DFT results

We ran harmonic transition-state theory on r2SCAN+rVV10//rev-vdW-DF2 on the reaction CH3NH* → CH3* + NH* on Al-terminated θ-CuAl2(001) (remark: the same calculation in rev-vdW-DF2 missed its lab check on barriers) and found that its lg(k_fwd/s⁻¹) at 200 °C is -5.6, its lg(k_fwd/s⁻¹) at 300 °C is -2.2, its lg(k_fwd/s⁻¹) at 400 °C is 0.3 and its log10 of the site-normalized backward rate constant in s⁻¹ at unit coverages, 300 °C is -11.2. When the reaction Ru(EtCp)2* + O* → Ru(EtCp)* + cyclo[C(CH2CH3)(O)CHCHCHCH]* on Ru(0001) precovered with 5.0 O per nm² (supercell area of 1.59 nm²) is calculated with harmonic transition-state theory on r2SCAN+rVV10//rev-vdW-DF2 (remark: the same calculation in rev-vdW-DF2 missed its lab check on clean surfaces' barriers; DFT didn't follow the whole path; may be too fast, as any rise to the separated fragments isn't counted), the log10 of the forward rate constant in s⁻¹ at 200 °C, per site at unit coverages is -11.9, the log10 of the forward rate constant in s⁻¹ at 300 °C, per site at unit coverages is -7.7 and the log10 of the forward rate constant in s⁻¹ at 400 °C, per site at unit coverages is -4.7. We ran harmonic transition-state theory on rev-vdW-DF2 on surface decomposition of SiHI* to SiH* + I* on the Si termination of NbSi2(10-12) (remark: this method missed its lab check on barriers; the saddle is mainly another motion than the bond's breaking) and found that its lg(k_fwd/s⁻¹) at 200 °C is 6.9, its lg(k_fwd/s⁻¹) at 300 °C is 7.9, its lg(k_fwd/s⁻¹) at 400 °C is 8.6 and its log10 of the site-normalized backward rate constant in s⁻¹ at unit coverages, 300 °C is 1.8. We ran harmonic transition-state theory on optB88-vdW//rev-vdW-DF2 on the reaction cyclo[CH(O)CHCHCHCHCH]* → cyclo[CCH(O)CHCHCHCH]* + H* on Mo(111) (remark: the same calculation in rev-vdW-DF2 missed its lab check on barriers) and found that its lg(k_fwd/s⁻¹) at 200 °C is 6.6, its lg(k_fwd/s⁻¹) at 300 °C is 7.8, its lg(k_fwd/s⁻¹) at 400 °C is 8.6 and its log10 of the site-normalized backward rate constant in s⁻¹ at unit coverages, 300 °C is 4.9. We ran harmonic transition-state theory on RPBE//rev-vdW-DF2 on the transfer of one fluorine atom from adsorbed Mo(NH3)F6 to the Mo/N-terminated β-Mo2N(001) surface to leave adsorbed Mo(NH3)F5 (remark: the program warned about an electronic state) and found that its lg(k_fwd/s⁻¹) at 200 °C is 12.6, its lg(k_fwd/s⁻¹) at 300 °C is 12.7, its lg(k_fwd/s⁻¹) at 400 °C is 12.8 and its log10 of the site-normalized backward rate constant in s⁻¹ at unit coverages, 300 °C is 11.3. When hydrogen abstraction from HCOOH* by acac*, yielding HCOO* and Hacac*, on Ir(211) (Hacac: acetylacetone (enol), acac: acetylacetonate) is calculated with harmonic transition-state theory on r2SCAN+rVV10//rev-vdW-DF2 (remark: the same calculation in rev-vdW-DF2 missed its lab check on barriers; the saddle is mainly another motion than the bond's breaking), the log10 of the forward rate constant in s⁻¹ at 200 °C, per site at unit coverages is 8.1, the log10 of the forward rate constant in s⁻¹ at 300 °C, per site at unit coverages is 8.8, the log10 of the forward rate constant in s⁻¹ at 400 °C, per site at unit coverages is 9.3 and the log10 of the site-normalized backward rate constant in s⁻¹ at unit coverages, 300 °C is 4.0. We ran harmonic transition-state theory on r2SCAN+rVV10//rev-vdW-DF2 on the reaction SiCl2SiCl3* → SiCl3* + SiCl2* on Co/Si-terminated CoSi2(110) (remark: the same calculation in rev-vdW-DF2 missed its lab check on barriers) and found that its lg(k_fwd/s⁻¹) at 200 °C is 6.9, its lg(k_fwd/s⁻¹) at 300 °C is 8.0, its lg(k_fwd/s⁻¹) at 400 °C is 8.7 and its log10 of the site-normalized backward rate constant in s⁻¹ at unit coverages, 300 °C is 2.9. We ran harmonic transition-state theory on r2SCAN+rVV10//rev-vdW-DF2 on the reaction NH* + O* → OH* + N* on Ni/Si-terminated NiSi(010) (axes b < a < c) (remark: the same calculation in rev-vdW-DF2 missed its lab check on barriers) and found that its log10 of the forward rate constant in s⁻¹ at 200 °C, per site at unit coverages is -3.8, its log10 of the forward rate constant in s⁻¹ at 300 °C, per site at unit coverages is -0.9, its log10 of the forward rate constant in s⁻¹ at 400 °C, per site at unit coverages is 1.2 and its log10 of the site-normalized backward rate constant in s⁻¹ at unit coverages, 300 °C is 3.9. We ran harmonic transition-state theory on RPBE//rev-vdW-DF2 on the reaction SiBr2Cl2* → SiBr2Cl* + Cl* on Si-terminated TiSi(210) (axes b < c < a) (remark: only an estimate, as no saddle converged; the reactant is unbound in this method, so this means little) and found that its lg(k_fwd/s⁻¹) at 200 °C is 7.0, its lg(k_fwd/s⁻¹) at 300 °C is 7.9 and its lg(k_fwd/s⁻¹) at 400 °C is 8.6. We ran harmonic transition-state theory on optB88-vdW//rev-vdW-DF2 on the dissociation of adsorbed RuCl4 into adsorbed RuCl3 and adsorbed Cl on the Ru/Si-terminated (110) surface of CsCl-type RuSi (remark: the same calculation in rev-vdW-DF2 missed its lab check on barriers; further bonds break past the saddle) and found that its lg(k_fwd/s⁻¹) at 200 °C is 9.2, its lg(k_fwd/s⁻¹) at 300 °C is 9.9, its lg(k_fwd/s⁻¹) at 400 °C is 10.4, its log10 of the site-normalized backward rate constant in s⁻¹ at unit coverages, 300 °C is 9.5 and its log10 of the fraction of gas-phase collisions with the surface that lead to reaction at 300 °C is 0.0. We ran harmonic transition-state theory on r2SCAN+rVV10//rev-vdW-DF2 on surface decomposition of AlH3F* to AlH2F* + H* on the Al termination of Al3Ta(110) (remark: the same calculation in rev-vdW-DF2 missed its lab check on barriers; only an estimate, as no saddle converged) and found that its lg(k_fwd/s⁻¹) at 200 °C is 12.5, its lg(k_fwd/s⁻¹) at 300 °C is 12.8, its lg(k_fwd/s⁻¹) at 400 °C is 13.0 and its log10 of the site-normalized backward rate constant in s⁻¹ at unit coverages, 300 °C is 13.1. When CH3N* dissociation to CH2N* and H* on C54-phase TiSi2(131) with mixed Si/Ti termination (indexed with a < b < c) is calculated with harmonic transition-state theory on RPBE//rev-vdW-DF2, the lg(k_fwd/s⁻¹) at 200 °C is 3.7, the lg(k_fwd/s⁻¹) at 300 °C is 5.2, the lg(k_fwd/s⁻¹) at 400 °C is 6.3 and the log10 of the site-normalized backward rate constant in s⁻¹ at unit coverages, 300 °C is 9.3. We ran harmonic transition-state theory on optB88-vdW//rev-vdW-DF2 on surface decomposition of C2H2* to CHC* + H* on the Si termination of NiSi2(111) (remark: the same calculation in rev-vdW-DF2 missed its lab check on barriers) and found that its lg(k_fwd/s⁻¹) at 200 °C is -1.3, its lg(k_fwd/s⁻¹) at 300 °C is 1.3, its lg(k_fwd/s⁻¹) at 400 °C is 3.2, its log10 of the site-normalized backward rate constant in s⁻¹ at unit coverages, 300 °C is 6.9 and its log10 of the fraction of gas-phase collisions with the surface that lead to reaction at 300 °C is -0.4. When the reaction MoO2Cl2* + SiH3* → MoO2Cl* + SiH3Cl* on Mo/Si-terminated tetragonal MoSi2(110) is calculated with harmonic transition-state theory on rev-vdW-DF2 (remark: this method missed its lab check on barriers), the log10 of the forward rate constant in s⁻¹ at 200 °C, per site at unit coverages is 6.2, the log10 of the forward rate constant in s⁻¹ at 300 °C, per site at unit coverages is 7.5, the log10 of the forward rate constant in s⁻¹ at 400 °C, per site at unit coverages is 8.4 and the log10 of the site-normalized backward rate constant in s⁻¹ at unit coverages, 300 °C is 8.1. We ran harmonic transition-state theory on RPBE//rev-vdW-DF2 on the dissociation of adsorbed SiHCH3 into adsorbed SiCH3 and H on Cu(111) and found that its lg(k_fwd/s⁻¹) at 200 °C is 11.6, its lg(k_fwd/s⁻¹) at 300 °C is 11.9, its lg(k_fwd/s⁻¹) at 400 °C is 12.1 and its log10 of the site-normalized backward rate constant in s⁻¹ at unit coverages, 300 °C is 10.8. When the reaction Ti(CH3CH(CH3)O)2(NH)* → Ti(CH3CH(CH3)O)2* + NH* on N/Ti-terminated TiN(100) is calculated with harmonic transition-state theory on r2SCAN+rVV10//rev-vdW-DF2 (remark: the same calculation in rev-vdW-DF2 missed its lab check on barriers), the lg(k_fwd/s⁻¹) at 200 °C is -13.0, the lg(k_fwd/s⁻¹) at 300 °C is -8.6, the lg(k_fwd/s⁻¹) at 400 °C is -5.5 and the log10 of the site-normalized backward rate constant in s⁻¹ at unit coverages, 300 °C is 6.7. When the elementary step cyclo[CH(O)CH2CHCHCHCH]* + O* -> cyclo[CH(O)CHCHCHCHCH]* + OH* on the Rh(111) surface is calculated with harmonic transition-state theory on optB88-vdW//rev-vdW-DF2 (remark: the same calculation in rev-vdW-DF2 missed its lab check on barriers; a lower path, on which other bonds change too, may exist), the log10 of the forward rate constant in s⁻¹ at 200 °C, per site at unit coverages is 1.1, the log10 of the forward rate constant in s⁻¹ at 300 °C, per site at unit coverages is 3.3, the log10 of the forward rate constant in s⁻¹ at 400 °C, per site at unit coverages is 4.8 and the log10 of the site-normalized backward rate constant in s⁻¹ at unit coverages, 300 °C is 0.7. When RuCl2(a) + H(a) → RuCl(a) + HCl(a) on RuAl(100) (Al-terminated) is calculated with harmonic transition-state theory on r2SCAN+rVV10//rev-vdW-DF2 (remark: the same calculation in rev-vdW-DF2 missed its lab check on barriers; only an estimate, as no saddle converged), the log10 of the forward rate constant in s⁻¹ at 200 °C, per site at unit coverages is -3.0, the log10 of the forward rate constant in s⁻¹ at 300 °C, per site at unit coverages is 0.0, the log10 of the forward rate constant in s⁻¹ at 400 °C, per site at unit coverages is 2.1 and the log10 of the site-normalized backward rate constant in s⁻¹ at unit coverages, 300 °C is 10.9. We ran harmonic transition-state theory on optB88-vdW//rev-vdW-DF2 on the reaction SiBrCH3* → SiCH3* + Br* on Si-terminated tetragonal WSi2(112) (remark: the same calculation in rev-vdW-DF2 missed its lab check on barriers) and found that its lg(k_fwd/s⁻¹) at 200 °C is 9.9, its lg(k_fwd/s⁻¹) at 300 °C is 10.4, its lg(k_fwd/s⁻¹) at 400 °C is 10.7 and its log10 of the site-normalized backward rate constant in s⁻¹ at unit coverages, 300 °C is 7.8. When the surface reaction AlHF_ads → AlF_ads + H_ads on NiAl(110), Al/Ni termination is calculated with harmonic transition-state theory on RPBE//rev-vdW-DF2, the lg(k_fwd/s⁻¹) at 200 °C is 12.7, the lg(k_fwd/s⁻¹) at 300 °C is 12.8, the lg(k_fwd/s⁻¹) at 400 °C is 12.8 and the log10 of the site-normalized backward rate constant in s⁻¹ at unit coverages, 300 °C is 11.3. We ran harmonic transition-state theory on RPBE//rev-vdW-DF2 on the reaction Al(C2H5)F* → Al(C2H5)* + F* on Al/Co-terminated CoAl(110) and found that its lg(k_fwd/s⁻¹) at 200 °C is 6.7, its lg(k_fwd/s⁻¹) at 300 °C is 7.8, its lg(k_fwd/s⁻¹) at 400 °C is 8.5 and its log10 of the site-normalized backward rate constant in s⁻¹ at unit coverages, 300 °C is 12.2. We ran harmonic transition-state theory on r2SCAN+rVV10//rev-vdW-DF2 on the surface reaction CH3CHCH2_ads → CH3CHCH_ads + H_ads on Al3Sc(111), Al/Sc termination (remark: the same calculation in rev-vdW-DF2 missed its lab check on barriers) and found that its lg(k_fwd/s⁻¹) at 200 °C is 4.4, its lg(k_fwd/s⁻¹) at 300 °C is 6.0, its lg(k_fwd/s⁻¹) at 400 °C is 7.1, its log10 of the site-normalized backward rate constant in s⁻¹ at unit coverages, 300 °C is 4.6 and its log10 of the fraction of gas-phase collisions with the surface that lead to reaction at 300 °C is -3.2. We ran harmonic transition-state theory on RPBE//rev-vdW-DF2 on WO2Cl2* + AlH3* → AlH3Cl* + WO2Cl* on W(110) (remark: a pose with a barely broken bond is lower) and found that its log10 of the forward rate constant in s⁻¹ at 200 °C, per site at unit coverages is -0.1, its log10 of the forward rate constant in s⁻¹ at 300 °C, per site at unit coverages is 2.1 and its log10 of the forward rate constant in s⁻¹ at 400 °C, per site at unit coverages is 3.6.